At the r2SCAN0 level, InGa5Sb6 (#146) shows a calculated direct band gap of 1.332 eV.
At the evGW@r2SCAN level, Rb2PdF2Cl2 (#25) shows a calculated direct band gap of 5.980 eV.
At the TM level, ZnIn2SnN4 (#82) (on the lattice of ZnGa2SnN4) (remark: doubtful: the gap is so narrow that the bands may be crossed or inverted) shows a calculated direct band gap of 0.091 eV.
Experimentally, unstrained Na3Sb (α, P63/mmc) has a band gap of 1.1 eV. According to DFT-HSE06, cubic Na3Sb (+2.25% biaxial strain in the (001) plane) has a calculated direct band gap of 1.039 eV.